Within LAK on r²SCAN geometries, an O atom (bonded to 1 Ga and 2 Zn; 3.01 Å from the defect) at an O vacancy with one H 2.0 Å away (charge -1; as H on metal; the missing O was bonded to 2 Ga and 2 Zn; the metals nearest to the vacant site are Ga at 1.5 Å, Zn at 1.6 Å, Ga at 2.0 Å, Zn at 2.7 Å and Zn at 2.8 Å) in non-crystalline Ga-Zn oxide of metal composition Ga:Zn = 2:1 (remark: such values missed their lab check; a learned potential made the glass; metals trap two of the electrons) is found to have a C_Q (e²qQ/h) of ¹⁷O of 5.41 MHz.
Within r2SCAN, an O atom (bonded to 1 In and 2 Zn; 2.91 Å from the defect) at an O vacancy with one H 2.9 Å away (charge -1; as H on metal; the missing O was bonded to 1 Ga and 3 Zn; the metals nearest to the vacant site are Zn at 1.7 Å, Ga at 1.7 Å, Zn at 1.7 Å, Zn at 2.6 Å and Zn at 2.9 Å) in a-In–Ga–Zn–O with cation ratio In:Ga:Zn = 1:3:6 (remark: such values missed their lab check; a learned potential made the glass; metals trap two of the electrons, and in HSE06 such forms are almost never as stable as charge +1) is found to have a C_Q (e²qQ/h) of ¹⁷O of 4.93 MHz and a quadrupolar asymmetry parameter η_Q of 0.16.
Within LAK on r²SCAN geometries, an O atom (bonded to 1 In, 1 Ga and 2 Zn; 2.98 Å from the defect) at an O vacancy holding one H (charge +1; as H on metal; the missing O was bonded to 2 Ga and 2 Zn; nearest metals Ga at 1.8 Å, Ga at 1.9 Å, Zn at 2.5 Å, Zn at 2.7 Å and Zn at 3.3 Å) in a-In–Ga–Zn–O with cation ratio In:Ga:Zn = 1:1:4 (remark: such values missed their lab check; a learned potential made the glass; includes a lasting rearrangement of the glass) is found to have a C_Q (e²qQ/h) of ¹⁷O of 3.25 MHz.
Within HSE06 on r²SCAN geometries, an O atom (bonded to 1 In, 1 Ga and 2 Zn at 1.89 to 2.13 Å) in a-In–Ga–Zn–O with cation ratio In:Ga:Zn = 3:2:1 (quenched sample no. 8, free of defects) (remark: such values missed their lab check; a learned potential made the glass) is found to have a C_Q (e²qQ/h) of ¹⁷O of 2.73 MHz.
An O atom (bonded to 1 Ga and 3 Zn; 2.82 Å from the defect) at interstitial H (charge -1; as H on metal; nearest metals Zn at 1.6 Å, Zn at 2.0 Å, Zn at 3.2 Å, Ga at 3.2 Å and Zn at 3.5 Å) in amorphous Ga-Zn oxide (Ga:Zn = 1:1) was studied in LAK on r²SCAN geometries (remark: such values missed their lab check; a learned potential made the glass; usually not the lowest form at this charge), where its C_Q (e²qQ/h) of ¹⁷O equals -3.74 MHz.
Within HSE06 on r²SCAN geometries, an O atom (bonded to 3 In and 1 Ga; 3.54 Å from the defect) at interstitial H (charge -1; as a hydroxyl; nearest metals In at 2.5 Å, In at 2.5 Å, In at 2.8 Å, In at 3.0 Å and In at 3.3 Å) in non-crystalline In-Ga oxide of metal composition In:Ga = 3:1 (remark: such values missed their lab check; a learned potential made the glass; it may ionize in a larger cell; metals trap two of the electrons, and in HSE06 such forms are almost never as stable as charge +1; includes a lasting rearrangement of the glass) is found to have a C_Q (e²qQ/h) of ¹⁷O of 2.28 MHz.
Within HSE06 on r²SCAN geometries, an O atom (bonded to 2 In and 1 Zn; 3.46 Å from the defect) at interstitial H (charge +1; as a hydroxyl; nearest metals Ga at 2.7 Å, In at 2.7 Å, In at 2.8 Å, In at 2.9 Å and In at 3.0 Å) in amorphous In-Ga-Zn oxide (In:Ga:Zn = 4:1:1) (remark: such values missed their lab check; a learned potential made the glass; includes a lasting rearrangement of the glass) is found to have a C_Q (e²qQ/h) of ¹⁷O of 3.03 MHz.
Within LAK on r²SCAN geometries, an O atom (bonded to 4 In; 2.75 Å from the defect) at an O vacancy holding one H (charge +1; as H on metal; the missing O was bonded to 4 In; nearest metals In at 2.0 Å, In at 2.0 Å, In at 2.3 Å, In at 3.6 Å and In at 3.6 Å) in a-In–Ga–Zn–O with cation ratio In:Ga:Zn = 5:1:3 (remark: such values missed their lab check; a learned potential made the glass) is found to have a C_Q (e²qQ/h) of ¹⁷O of 2.01 MHz.
An O atom (bonded to 4 In; 3.60 Å from the defect) at an O vacancy (charge 0; the missing O was bonded to 2 In and 1 Zn; nearest metals In at 1.2 Å, In at 2.1 Å, Zn at 2.2 Å, Zn at 3.1 Å and In at 3.4 Å) in non-crystalline In-Zn oxide of metal composition In:Zn = 5:1 was studied in r2SCAN (remark: such values missed their lab check; a learned potential made the glass), where its C_Q (e²qQ/h) of ¹⁷O equals 3.38 MHz and its quadrupolar asymmetry parameter η_Q equals 0.36.
An O atom (bonded to 3 Ga; 1.96 Å from the defect) at interstitial H (charge +1; as a hydroxyl; nearest metals Ga at 2.4 Å, Ga at 2.5 Å, Ga at 2.6 Å, Ga at 2.8 Å and Ga at 3.1 Å) in amorphous In-Ga oxide (In:Ga = 1:5) was studied in HSE06 on r²SCAN geometries (remark: such values missed their lab check; a learned potential made the glass; includes a lasting rearrangement of the glass), where its C_Q (e²qQ/h) of ¹⁷O equals 5.53 MHz.
Within LAK on r²SCAN geometries, an O atom (bonded to 4 In; 2.80 Å from the defect) at interstitial H (charge -1; as a hydroxyl; nearest metals Ga at 2.5 Å, In at 2.6 Å, In at 2.7 Å, Ga at 2.8 Å and In at 3.5 Å) in non-crystalline In-Ga oxide of metal composition In:Ga = 2:1 (remark: such values missed their lab check; a learned potential made the glass; it may ionize in a larger cell; metals trap two of the electrons, and in HSE06 such forms are almost never as stable as charge +1) is found to have a C_Q (e²qQ/h) of ¹⁷O of 3.16 MHz.
An O atom (bonded to 2 In and 1 Zn at 1.89 to 2.12 Å) in a-In–Ga–Zn–O with cation ratio In:Ga:Zn = 1:4:1 (quenched sample no. 5, free of defects) was studied in r2SCAN (remark: such values missed their lab check; a learned potential made the glass), where its C_Q (e²qQ/h) of ¹⁷O equals 4.84 MHz and its quadrupolar asymmetry parameter η_Q equals 0.69.